According to transition-state theory on optB88-vdW//r2SCAN+rVV10, the reaction HexSH → C6H13S* + H* (by S-H scission, with the H going to the surface's N; HexSH = hexanethiol) on bare TiN(100) slab (10 Pa gas pressure, 1.16 nm² cell) (remark: r2SCAN+rVV10 missed its lab check on sticking probabilities; crowded by its periodic images; the product can fall back, so it assumes a further step that takes 1 s) has a log10(r_net / s⁻¹) per site at 150 °C, competing reactions neglected of -0.6, a log10(r_net / s⁻¹) per site at 250 °C, competing reactions neglected of -2.8, a log10(r_net / s⁻¹) per site at 350 °C, competing reactions neglected of -4.7 and a log10(r_net / s⁻¹) per site at 450 °C, competing reactions neglected of -6.1.